DFT results

cubic SrTiO3 (Pm-3m), Re on Sr's site, in the growth that favours it most, with chemical potentials relative to the elements of 0 eV for Re and -4.79 eV for Sr; r2SCAN with HSE06 band edges (remark: an unsure finite-size correction; not checked against measurements); formation energy at the VBM for charge state +5 -8.69 eV
wurtzite ZnS, stress-free, uniform polarization reversal through the layered hexagonal structure; r2SCAN+rVV10 (remark: this method missed its lab check; real films switch at far lower fields); intrinsic E_c from the steepest slope of the path (forward) 34.1 MV/cm; backward intrinsic coercive field (maximum-slope estimate from the switching path) 33.9 MV/cm
O interstitial near the amorphous SiO2/amorphous InGaZnO4 interface, 5.1 Å into the amorphous InGaZnO4 from interface 1, bonded to 1 O at charge +2, bonded to 1 Ga + 1 In + 1 Zn at charge 0, Fermi level at the VBM of amorphous InGaZnO4, against O2 molecules; r2SCAN meta-GGA (remark: one site in one model; the defect moves or rebonds away from this site; not checked against measurements); E^f (q = 0) 1.11 eV
GaN with dual cation substitution by Mg (8.33%) and Hf (8.33%) in the layered-hexagonal (h-BN-type) phase, layers held planar, Ga40Mg4Hf4N48 SQS supercell, one configuration, coherent with wurtzite (0001) at +2% biaxial strain; HSE06 on r2SCAN+rVV10 geometries (remark: not checked against measurements); ΔE vs. wurtzite film 351.3 meV per formula unit
clean In-adatom InN(0001)-(2×2) surface, reaction NH3(g) → NH2* + H* (dissociative adsorption; NH2 goes to the In rest atom and H to the In adatom) at an adatom and the nearest rest atom (bare In and bare In), 1.30 nm² surface cell; HSE06-D3(BJ)//r2SCAN+rVV10 (remark: not checked against measurements); binding energy before reaction (negative if bound) -1.47 eV
V_Ga + 3 H near the Al2O3/GaN(0001) interface, interface 1 (Al2O3 on Ga-polar GaN(0001)), 0.8 Å into the GaN; HISS (remark: one site in one model; includes a wider rearrangement of the stack; not checked against measurements); energy gained on binding 3 isolated hydrogen atoms, Fermi level at the CBM of GaN 8.64 eV
amorphous Ga-Zn oxide (Ga:Zn = 1:1), Zn atom (bonded to 6 O; to 5 O without the defect; 2.80 Å from the defect) at interstitial H (charge -1; as a hydroxyl; nearest metals Zn at 2.4 Å, Zn at 2.5 Å, Ga at 2.6 Å, Ga at 2.7 Å and Zn at 2.7 Å); r2SCAN meta-GGA (remark: not checked against measurements; a learned potential made the glass; metals trap two of the electrons; includes a lasting rearrangement of the glass; without the cell's charged background, about 0.2 eV higher per unit of positive charge; with the core hole its sign may differ); Zn 1s binding energy shift in the initial-state approximation, relative to the Zn mean in the pristine film -0.54 eV; ΔE_B(Zn 1s, initial state) with respect to the same site in the defect-free cell -0.25 eV
low-density amorphous structure of InGaZnO4 at 5.24 grams per cubic centimetre, O atom (of a hydroxyl; neighbours Zn at 1.90 Å (which has 4 O), In at 2.14 Å (5 O); H at 0.972 Å; 0.97 Å from the defect) at interstitial H (charge +1; as a hydroxyl; nearest metals Zn at 2.5 Å, In at 2.7 Å, Zn at 3.0 Å, Zn at 3.1 Å and Ga at 3.4 Å), broadened by 1 eV, energy scale aligned to the experimental peak of ZnO; r2SCAN with a full core hole (remark: such values missed their lab check; a learned potential made the glass; includes a lasting rearrangement of the glass); rising-edge energy at 0.25 Mb in the O K-edge absorption spectrum 533.32 eV; intensity-weighted mean energy of the O K-edge absorption (528–548 eV) 539.23 eV; X-ray absorption peak energy E_p (O K edge, 1st of 2 peaks) 537.5 eV; energy of the 2nd of 2 peaks in the O K-edge XANES 545.1 eV